Computed values

With DFT-HSE06, we obtain for the orthorhombic MnFe₂Co₃ (1 0 0) surface (Cmmm, orthorhombic) (8.3 Å thick film) a calculated energy gap of 0.0 eV.

With DFT-PBEsol, we obtain for In replacing Si in trigonal Mg₃ZnSi₂O₈ (P3̄m1, trigonal) (1 out of 6) a substitution energy E_sub of 7.1 eV.

With DFT-PBEsol, we obtain for monoclinic Zr₂TiRuN₄ (P2₁/m, monoclinic) a Debye temperature from elastic wave velocities of 686.2 K.

Calculations on the (110) surface of HfRuCoAl (F-43m) (8.6 Å film) with DFT-HSE06 (remark: doubtful: it includes the strain energy of another functional's geometry) yield a surface energy per unit area of 2.7 J/m2.